DFT results

* A-La2O3, defect pair of an O monovacancy and a Hf atom occupying a La lattice site (V_{O}–Hf_{La}), charge 0, spin 1/2, on the O site with 4 La at a mean 2.39 Å, about Cs symmetry, nucleus: La with 7 O at 2.37 to 2.88 Å, 3.75 Å from the atom with the most spin, mean of 2 alike: DD-PBE0 on HSE06 geometries (remark: hardly checked against measurements for such a metal; this charge is never the stable one; the orbital term is left out, and may be large; the isotropic part lacks core polarization) isotropic part of the ¹³⁹La hyperfine tensor -14.3 MHz, b(¹³⁹La) (A∥ = a_iso + 2b) 2.34 MHz